DFT results

At the GGA-PBEsol level, TiAlMoNi [Cmm2] (remark: doubtful: the cell and its end members may not have kept one structure) shows an energy of mixing from Ti2MoNi and Al2MoNi in the P4/mmm structure of -3.421 meV/atom.